DFT results

rev-vdW-DF2 gives the band of the rock of CH3 bonded to Si (the highest in wavenumber of 3 such; 3 modes per cell) at the reacting site before the step O-SiMe3* + ZrCp(NMe2)3 → O-Zr(C5H5)(NMe2)2* + SiMe3(NMe2) (earlier: SiMe3(NMe2) binds at O-H and loses NMe2 as HNMe2) on α-cristobalite SiO2(101) with 4.9 single silanols per nm² (1.6 nm² cell) (remark: such values missed their lab check in r2SCAN+rVV10) a mean harmonic wavenumber weighted by IR intensity of 841 1/cm.